Calculated properties

Calculations on the 4-formula-unit SrTiO3 perovskite supercell with 3 Ba substituted for Sr (lowest arrangement found, (001) film at -2% biaxial strain, space group P4mm, pseudocubic axes a ≤ b) with r2SCAN+rVV10 (remark: not checked against measurements; for one orientation of the dopants; omits the quantum motion that keeps real SrTiO3 non-polar; includes local shifts around the defects) yield an average polar displacement of Ti along a of 0.000 Å, an average Ti polar off-centering along b of 0.000 Å and a site-averaged Ti polar displacement δ_c of 0.183 Å.
With PBEsol + Boltzmann transport, we obtain for Cu2Al3 [P-3m1] (remark: the same calculation in r2SCAN missed its lab check) an a-axis phonon-limited resistivity at 295 K of 6.76 μΩ·cm, a phonon-limited electrical resistivity along c at 295 K of 8.41 μΩ·cm and a phonon-limited electrical resistivity at 295 K, averaged over directions of 7.24 μΩ·cm.
Calculations on the gas-phase reaction Rh(acnac)3 → Rh(acnac)2 + acnac (acnac: 4-methylamino-3-penten-2-onato) with PBE0-D3(BJ) yield a Rh-L bond length in the reactant (L = leaving ligand, bound through N) of 2.041 Å, a Rh-L bond length in the reactant (L = leaving ligand, bound through O) of 2.011 Å, a sum of Wiberg-Mayer bond orders to the leaving ligand of 0.84, a QTAIM charge of the leaving ligand in the reactant of -0.46 e and a ΔE_elec for dissociation into unrelaxed fragments of 453 kJ/mol.
Calculations on the reaction Cu(dmap)2(g) + 2 Al(CH3CH(CH2)CH3)3(g) → CuAl2(s) + Hdmap(g) + CH3N(CH3)CH2C(CH3)O(g) + 6 CH3C(CH2)CH3(g) + 3 H2(g) (Hdmap: 1-dimethylamino-2-propanol, dmap: 1-dimethylamino-2-propoxide) with RPBE//rev-vdW-DF2 (remark: this method missed its lab check, putting depositions too far uphill) yield an electronic reaction energy ΔE_r of 1.20 eV, a Δ_rG at 200 °C, p_i = 1 bar for every gas of -5.68 eV, a Δ_rG at 300 °C, p_i = 1 bar for every gas of -6.92 eV and a Δ_rG at 400 °C, p_i = 1 bar for every gas of -8.16 eV.
Calculations on Pd2As [P-62m] (r2SCAN structure) with PBEsol + Boltzmann transport with a constant mean free path (remark: the same calculation in r2SCAN missed its lab check) yield a Hall carrier concentration n_H at 295 K (from the magnitude of the mean R_H) of 11.5 ×10²² cm⁻³ and a Hall mobility per nm of mean free path at 295 K of 0.380 cm²/(V s).
Calculations on the C primary knock-on atom (PKA) in C [Fd-3m, no. 227] (primary knock-on atom with 4 bonds to C, directed along [-1 0.19 0], 47° from head-on with a bonded neighbor, aimed 0.7 Å wide of the C atom 3.5 Å ahead, 184-atom system at 0 K) with r2SCAN molecular dynamics (remark: not checked against measurements) yield a minimum recoil energy to leave any persistent lattice defect of 34.2 eV and a displacement threshold T_d for generating any Frenkel pair of 34.2 eV.
With r2SCAN meta-GGA, we obtain for diffusive transport of carbon along the Σ3[1-10](111) symmetric tilt GB in rhodium (fcc) (remark: this method missed its lab check) a C_i migration barrier, [1-10] direction of 1.38 eV and a C_i migration barrier, [11-2] direction of 1.38 eV.
Calculations on gaseous RhOI2 (name: diiodooxorhodium) with CCSD(T)//ωB97X-D3(BJ) (remark: not checked against measurements; probably a little low, as the bonds to iodine come out too short) yield an EA_vert of 2.86 eV.